1. interstitial B at the coincidence interface of tetragonal MoSi2(110) with two sheets of graphene, one solute atom per 0.71 nm², matched at 4:13 surface cells, rotated by 13.9°, graphene strained by 2.1% and 1.8%: RPBE+D4 (remark: not checked against measurements; an idealized interface, with no sites tried inside the graphene) E_seg at the most stable site, relative to a bulk MoSi2 interstitial site (negative = bound) -1.37 eV
2. interstitial B at the coincidence interface of tetragonal MoSi2(110) with Ti(0001), most stable interstitial site, one solute atom per 0.71 nm², matched at 4:9 surface cells, rotated by 0.1°, Ti strained by 2.8% and 2.5%: r2SCAN meta-GGA (remark: not checked against measurements; an idealized interface, with no sites tried inside the Ti; a lower, rearranged form isn't counted) segregation energy referenced to an interstitial site in bulk MoSi2 (negative values favor segregation) -2.16 eV
3. interstitial C at the coincidence interface of tetragonal MoSi2(110) with O-terminated α-quartz SiO2(0001), one solute atom per 1.59 nm², matched at 9:7 surface cells, rotated by 19°, SiO2 strained by 4.4% and 4%: RPBE (remark: not checked against measurements; an idealized interface, with no sites tried inside the SiO2; the partner has distorted) E_seg at the most stable site, relative to a bulk MoSi2 interstitial site (negative = bound) -4.12 eV